Simulation summary

formula	symmetry	case	theory	remark	result
amorphous SiO2 with 4.1 OH per nm²	-	loss peak (mostly the O-H stretch of hydrogen-bonded OH bonded to Si) in the infrared difference spectrum (after less before, reacting groups only, field normal to the surface, 20 cm-1 line width) of the step O-H* + O-Si(nPr)Cl2* → (O)2Si(nPr)Cl* + HCl (earlier: Si(nPr)Cl3 binds at O-H and loses Cl as HCl), 1.5 nm² cell	r²SCAN+rVV10	such values missed their lab check in r2SCAN+rVV10; one small patch, and a learned potential made the glass; the product may have lower forms	harmonic vibrational wavenumber ν̃ 3729 cm-1
TaN(001)/a-HfO$_2$/TaN(001) stack with 4.8 extra O atoms per nm²	-	Ta atom (bonded to 1 O at 2.07 Å, 5 N at 2.16 to 2.33 Å and 1 Ta at 2.84 Å; bonded to the added O; 1.7 Å into the electrode from the electrode's outer plane) at interstitial O (3.2 Å into the electrode from the electrode's outer plane) in a stack	r2SCAN	one small model of the interface; the stack has a lower, rebuilt form; includes a wider rearrangement of the stack	Ta Bader charge (ground state) 1.90 e
indium gallium zinc oxide	R3m, no. 160	yttrium at the zinc position (YZn), ordered model, charge +1, no free-carrier scattering, 1e20 defects/cm³	PBEsol (partly with r²SCAN force constants) + T-matrix and Boltzmann transport	the same calculation in r2SCAN missed its lab check on dopants that give free carriers; the real, disordered material conducts heat much less well	mean inverse phonon lifetime at 1.5 THz from the defect mass difference alone 0.095 ns⁻¹
platinum dialuminide	Fm$\bar{3}$m, no. 225	fluorite-type structure, in uniaxial strain normal to (100), lateral lattice held	PBEsol	past the first instability in r2SCAN	true stress in tension at 27% strain 27.1 GPa; true stress in tension at 30% strain 28.4 GPa; true stress in tension at 33% strain 29.5 GPa; true stress in tension at 36% strain 30.4 GPa; true stress in tension at 39% strain 30.9 GPa; true stress in tension at 42% strain 31.3 GPa
fluorinated β-Ga2O3(010), with 11.6 F per nm²	-	ligand transfer F* + AlCl(CH3)2 → Cl* + AlF(CH3)2, which hands Cl to a top Ga atom (originally bonded to 3 F and 2 O), 1.37 nm² cell	ωB97M-V//r²SCAN+rVV10	not checked against measurements; the surface is metastable, as it has a lower form	lowest bound-state energy found, referenced to the separated reactants -3.17 eV
free-standing ($\bar{1}$11) slab of monoclinic (P21/c) Hf$_{0.5}$Zr$_{0.5}$O$_2$ with 6 cation layers	-	Hf and Zr in alternate planes, with 2 H2O taken up on each face, doped with 1 Ti for Hf per 44 Å² cell, dopants in the outermost cation layer at the face with the higher vacuum level before doping	r²SCAN+rVV10	not checked against measurements; sensitive to the arrangement of H	vacuum-level offset relative to its undoped value (high-E$_{vac}$ face minus low-E$_{vac}$ face, labelled prior to doping) 0.12 eV
amorphous indium zinc oxide with an atomic In:Zn ratio of 1:1	-	In atom (bonded to 5 O and 1 H; to 6 O without the defect; 2.08 Å from the defect) at an O vacancy holding two H (charge 0; as two H on metals; the missing O was bonded to 2 In and 2 Zn; nearest metals Zn at 2.0 Å, In at 2.1 Å, Zn at 2.5 Å, In at 2.7 Å and In at 3.4 Å)	r2SCAN	such values missed their lab check, which had only other elements; a learned potential made the glass; the structure isn't a minimum in HSE06	C_Q (e²qQ/h) of ¹¹⁵In 211 MHz; quadrupole asymmetry parameter η 0.54
amorphous mixed oxide of indium, gallium and zinc in the atomic proportions 1:1:2	-	O atom (bonded to 3 In and 1 Zn; 3.55 Å from the defect) at an O vacancy (charge 0; the missing O was bonded to 1 In, 1 Ga and 2 Zn; nearest metals Zn at 1.8 Å, In at 1.9 Å, Zn at 1.9 Å, Ga at 2.5 Å and Zn at 3.4 Å)	HSE06 on r²SCAN geometries	such values missed their lab check; a learned potential made the glass; the sign means little, as η is near 1	C_Q(¹⁷O) -1.42 MHz
first transition state for Si-N bond cleavage in the silicon nitride cluster model SiF$_3$-N(SiH$_3$)$_2$ by HF in water	-	2 further explicit waters, etchant at 1 mol/L, associative path; at this point: Si-F forms and H transfer	B3LYP-D4/C-PCM	-	length of the Si–N bond to the leaving group 1.687 angstrom; imaginary frequency magnitude 184 cm-1; incipient Si–F bond length 2.354 angstrom; angle of the bond being formed to the leaving-group bond 83 degrees
clean Si$_{0.5}$Ge$_{0.5}$(001)-(2×1) surface	-	band of the Si-Si stretch of SiH2 bonded to C and Si (mixed with the motion of the slab's own bonds; one mode per cell) at the reacting site after the step SiH3CH3(g) → SiH2CH3* + H* (at the two atoms of one dimer (bare Si and bare Si)), 2.5 nm² cell	PBEsol	the product may have lower forms	harmonic vibrational wavenumber ν̃ 449 cm-1
amorphous mixed oxide of indium, gallium and zinc in the atomic proportions 3:2:1	-	Zn atom (with a share of the trapped electrons; neighbours O at 1.96, 2.06 and 2.16 Å; nearest metal Ga at 2.33 Å; 1.83 Å from the defect) at an O vacancy holding one H (charge -1; as H on metal; the missing O was bonded to 1 In, 1 Ga and 2 Zn; nearest metals Ga at 1.8 Å, Zn at 1.8 Å, In at 2.4 Å, Zn at 2.4 Å and Ga at 2.6 Å)	LAK ΔSCF on r²SCAN geometries	not checked against measurements; a learned potential made the glass; it may ionize in a larger cell; metals trap two of the electrons, and in HSE06 such forms are almost never as stable as charge +1; without the cell's charged background, about 0.2 eV higher per unit of positive charge	Zn 2p chemical shift in binding energy, referenced to the average of all Zn sites in the defect-free film -0.07 eV
gaseous BH2(CF3)	-	name: (trifluoromethyl)borane	G0W0@ωB97X-D3(BJ)//ωB97X-D3(BJ)	not checked against measurements	electron binding energy of occupied level 7, numbered downward from the highest with degenerate levels taken together 20.2 eV; electron binding energy of occupied level 8, numbered downward from the highest with degenerate levels taken together 20.8 eV; electron binding energy of occupied level 9, numbered downward from the highest with degenerate levels taken together 23.9 eV; electron binding energy of occupied level 10, numbered downward from the highest with degenerate levels taken together 38.1 eV; electron binding energy of occupied level 11, numbered downward from the highest with degenerate levels taken together 40.7 eV
Sc/Sb-substituted TiO$_2$ with the α-PbO$_2$ crystal structure (1 Ti-site Sc and 1 Ti-site Sb per 16 f.u.)	-	lowest arrangement found, stress-free	LDA	the same calculation in r2SCAN+rVV10 missed its lab check; these methods wrongly put other TiO2 phases below rutile; the α-PbO2-type cell's phonons weren't tested	relative phase energy E − E(rutile) -29.9 meV per formula unit
clean GaN(10$\bar{1}$0) with adsorbed Si$_2$Cl$_6$	-	coverage 1.01 per nm², intact	HSE06-D3//r²SCAN+rVV10	not checked against measurements; partly dissociated, with a bond stretched by over 18%; at best metastable, as a reacted form is lower in r2SCAN+rVV10	adsorbate binding energy E$_b$ (more negative = stronger binding) -2.90 eV
B on Ta's site in amorphous Cu50Ta50	-	mean over sites	RPBE on r²SCAN geometries	not checked against measurements; a learned potential made the glass; only 2 sites gave a value	E$_{sub}$ (vs. bulk B and bulk Ta) 0.56 eV
wurtzite ZnO with 8.33% Li and 8.33% B on the cation sublattice	-	stress-free, one quasi-random Zn40Li4B4O48 cell, uniform polarization reversal through the layered hexagonal structure	HSE06 on r²SCAN+rVV10 geometries	-	calculated E$_g$ (at the transition state) 2.52 eV
one H$_2$ molecule on free-standing 1L 1H-MoTe$_2$ with a monovacancy of Te in the top Te sublayer	-	-	r²SCAN+rVV10	r2SCAN+rVV10 missed its lab check on the few such cases measured; one such state, which may not be the lowest	energy change on dissociative chemisorption from the free gas -0.86 eV
α-alumina	-	copper interstitial paired with carbon at the oxygen position (Cu$_{i}$–C$_{O}$), charge 0, spin 1/2, about C1 symmetry, nucleus: C with 4 Al at 1.90 to 1.99 Å and 1 Cu at 1.91 Å, part of the defect, 1.91 Å from the atom with the most spin	DD-PBE0 on HSE06 geometries	-	¹³C isotropic hyperfine parameter a$_{iso}$ 12.1 MHz; axial component b of the carbon-13 hyperfine tensor (A∥ = a + 2b) 31.8 MHz; Voronoi atomic spin population ρ 0.317 electrons
polar orthorhombic ZrO$_2$ (space group 29) with cation-site Ba at 6.25% and compensating O vacancies on 3.12% of the O sublattice	-	(111) film at -2% biaxial strain, one quasi-random Zr30Ba2O62 cell, uniform polarization reversal with oxygen crossing the cation planes, through Pbcm	HSE06 on r²SCAN+rVV10 geometries	-	calculated E$_g$ (at the transition state) 4.94 eV
pentatitanium trisilicide	P6$_3$/mcm, no. 193	S at a vacancy trap on the Si sublattice, S next to 9 Ti and 2 Si	r2SCAN	-	Bader charge on S -1.66 e; Bader atomic volume of sulfur 19.8 Å³
amorphous indium gallium oxide with an atomic In:Ga ratio of 1:2	-	Ga atom (bonded to 5 O; 2.48 Å from the defect) at interstitial H (charge +1; as a hydroxyl; nearest metals Ga at 2.5 Å, In at 2.9 Å, In at 2.9 Å, Ga at 3.0 Å and Ga at 3.2 Å)	r2SCAN	not checked against measurements; a learned potential made the glass; the structure isn't a minimum in HSE06; without the cell's charged background, about 0.2 eV higher per unit of positive charge; with the core hole its sign may differ	Ga 1s XPS binding energy shift (initial-state approximation) referenced to the mean of all Ga sites in the defect-free film 0.47 eV; initial-state chemical shift of the Ga 1s XPS binding energy from the same atom's defect-free value 0.16 eV
gas-phase dissociative electron attachment e⁻ + LaCp2Br → LaCp2⁻ + Br	-	-	ωB97M-V//ωB97X-D3(BJ)	not checked against measurements; a ground state's spin is unsure; spin-contaminated	minimum energy thermochemically required for the reaction at 0 K 4.44 eV
amorphous indium zinc oxide with an atomic In:Zn ratio of 5:1	-	O atom (bonded to 3 In; 3.42 Å from the defect) at interstitial H (charge -1; as a hydroxyl; nearest metals In at 2.6 Å, In at 3.0 Å, In at 3.0 Å, In at 3.3 Å and In at 3.3 Å)	r2SCAN	such values missed their lab check; a learned potential made the glass; the structure isn't a minimum in HSE06; it may ionize in a larger cell; metals trap two of the electrons, and in HSE06 such forms are almost never as stable as charge +1; includes a lasting rearrangement of the glass	C_Q(¹⁷O) 5.92 MHz; quadrupole asymmetry parameter η 0.29
gaseous Se(NH2)(NEtMe)	-	name: amido(ethylmethylamido)selenium	binary-encounter-Bethe (BEB) theory on G0W0 levels//ωB97X-D3(BJ)	not checked against measurements	total ionization cross section at an incident electron energy of 10 eV 0.520 Å²; total ionization cross section at an incident electron energy of 12 eV 1.53 Å²; total ionization cross section at an incident electron energy of 15 eV 3.62 Å²; total ionization cross section at an incident electron energy of 20 eV 7.78 Å²; total ionization cross section at an incident electron energy of 30 eV 13.7 Å²; total ionization cross section at an incident electron energy of 50 eV 18.2 Å²
heavily indium-doped 4H-SiC (P6_3mc) with 0.781% carbon-site substitution (3.8×10²⁰ cm⁻³)	-	periodic array of neutral dopants, site beside 4 Si (hexagonal), at the undoped r2SCAN lattice, site symmetry 3m, no spin-orbit coupling	LAK on r²SCAN geometries	not checked against measurements; another form is close in energy, and other methods may prefer it	calculated band center of the lowest spin-minority impurity band in the band gap, measured from the valence band maximum 1.24 eV; calculated minimum energy of the lowest spin-minority impurity band in the band gap, measured from the valence band maximum 1.21 eV; calculated top of the lowest minority-spin impurity band in the gap above the valence band edge 1.26 eV; fractional occupancy of the lowest in-gap impurity band in the minority spin channel 100 %; In weight of the lowest minority-spin impurity band in the band gap 31 %; weight of the lowest minority-spin in-gap impurity band on the atoms neighboring In 27 %
amorphous gallium zinc oxide with an atomic Ga:Zn ratio of 1:1	-	O atom (bonded to 1 Ga and 3 Zn; 2.75 Å from the defect) at interstitial H (charge -1; as H on metal; nearest metals Zn at 1.7 Å, Zn at 1.7 Å, Ga at 2.6 Å, Ga at 3.0 Å and Zn at 3.4 Å)	HSE06 on r²SCAN geometries	such values missed their lab check; a learned potential made the glass; the structure isn't a minimum in HSE06; usually not the lowest form at this charge	C_Q(¹⁷O) -1.70 MHz
V_O defect in the interface region of a-Y$_2$O$_3$ on a-SiO$_2$	-	0.7 Å into the amorphous Y2O3 from interface 1, at a site bonded to 1 Si + 3 Y	HSE06	one site in one model; a nearby site is lower; a lower state of another sort isn't counted; a lower structure may be missing; this method missed its lab check; includes rebonding	unrelaxed trap level (+2 → +1, initial-state geometry) above the valence band top of amorphous Y$_2$O$_3$ 4.72 eV; reorganization energy in the final charge state, q = +2 → +1 2.74 eV; unrelaxed trap level (+1 → +2, initial-state geometry) above the valence band top of amorphous Y$_2$O$_3$ 0.04 eV; reorganization energy in the final charge state, q = +1 → +2 1.93 eV; mass-weighted structural difference between the equilibrium geometries in charge states +2 and +1 14.7 amu^½ Å
α-quartz GeO2	P3121	Al on Ge's site next to interstitial H, charge 0, atom: O with 1 Ge at 1.71 Å and 1 Al at 1.73 Å, 1.7 Å from the defect	HSE06 ΔSCF on r²SCAN geometries	such values missed their lab check	O 1s XPS chemical shift relative to the defect-free host -0.89 eV
cubic yttrium oxide	Ia$\bar{3}$, no. 206	antimony at the yttrium position (SbY), on the Y site with 6 O neighbours at a mean 2.28 Å, net spin 0 μB at charge 0 and 1 μB at charge -1, in a metastable form at charge -1	HSE06	one charge is never the lowest (negative U); the host also self-traps holes; such energies were too low in their lab check	vertical emission energy for recombination of a valence band hole with the defect in charge state -1 3.03 eV
gas-phase dissociative ionization e⁻ + S(OEt)2 → S(OEt)⁺ + OEt + 2 e⁻	-	-	B2GP-PLYP-D3(BJ)//ωB97X-D3(BJ)	not checked against measurements; a structure keeps a stray imaginary mode	minimum energy thermochemically required for the reaction at 0 K 11.20 eV
gas-phase protolysis Al(CH$_3$CH(CH$_3$)O)(CH$_3$)I + HI → Al(CH$_3$CH(CH$_3$)O)I2 + CH$_4$	-	-	transition-state theory with Eckart tunneling on r²SCAN-D4//ωB97X-D3(BJ)	the same calculation in ωB97M-V missed its lab check on rates	log₁₀ of the rate coefficient in cm³ molecule⁻¹ s⁻¹ at 100 °C in the high-pressure limit -15.8; log₁₀ of the rate coefficient in cm³ molecule⁻¹ s⁻¹ at 200 °C in the high-pressure limit -15.5; log₁₀ of the rate coefficient in cm³ molecule⁻¹ s⁻¹ at 300 °C in the high-pressure limit -15.2; log₁₀ of the rate coefficient in cm³ molecule⁻¹ s⁻¹ at 400 °C in the high-pressure limit -15.0
nickel monosilicide	Pnma, no. 62	freestanding (100) thin film (t = 1.28 nm), 20 atomic layers, both faces Si-terminated and cut 0.87 Å above the next Ni layer, with 5.4 Cl atoms/nm² adsorbed in an ordered layer on the top face, 300 K, current along [010], by projection on atomic spheres	r2SCAN	-	ballistic conductance projected onto layer 6 from the top (Ni), normalised to the total 7.5 %; ballistic conductance projected onto layer 7 from the top (Ni), normalised to the total 6.9 %; ballistic conductance projected onto layer 8 from the top (Si), normalised to the total 1.5 %; ballistic conductance projected onto layer 9 from the top (Si), normalised to the total 1.6 %; ballistic conductance projected onto layer 10 from the top (Ni), normalised to the total 6.5 %; ballistic conductance projected onto layer 11 from the top (Ni), normalised to the total 7.0 %